Simulation summary

Crystal & Space group & Case & Theory & Mean density of states in a window of roughly ±0.4 eV centred on E$_F$ [states/eV per atom] & Energy relative to the unstrained structure [meV atom⁻¹] & Average in-plane stress (tensile positive) [GPa] \\
\hline
ordered WSe$_{0.75}$Te$_{1.25}$ & Pm & +1% (001) biaxial strain & optB88-vdW & 0.272 & 2.822 & 1.689 \\